Formula, Case, Functional, Remark, Result
hydroxylated α-cristobalite SiO₂(101) (4.9 single silanols/nm²), "reaction OH* + aniline → NHPh* + H2O, 1.63 nm² cell", HSE06-D3(BJ)//r²SCAN+rVV10, r2SCAN+rVV10 missed its lab check on barriers, activation barrier (from the adsorbed state) 1.73 eV; transition-state energy (relative to the separated reactants) 0.81 eV
"bare Si(100), with buckled dimers (p(2×2))", "reaction HfCp(NMe2)3 → Hf(C5H5)(NMe2)2* + NMe2* (dissociative adsorption), 1.18 nm² cell", r²SCAN+rVV10, this method missed its lab check on barriers; a barrierless path may exist; a higher saddle may lie on the way; a lower path may exist; the saddle covers only a later part of the step, activation barrier (from the start of the path) 0.13 eV; transition-state energy (relative to the separated reactants) -2.20 eV; reverse barrier 0.62 eV; overall barrier (largest rise from any state to a later one) 0.13 eV